Computed values

DFT (PBEsol) gives CaYAuSn in F-43m a density of electronic states g(E) within roughly 0.4 eV on either side of the Fermi level of 0.428 states/eV per atom, an isotropic shear modulus μ (Hill approximation) of 30.16 GPa, a Young's modulus (Voigt–Reuss–Hill average) of 78.45 GPa, an elastic stiffness coefficient c<sub>11</sub> of 97.07 GPa, an elastic stiffness coefficient c<sub>12</sub> of 49.85 GPa and an elastic stiffness coefficient c<sub>44</sub> of 35.52 GPa.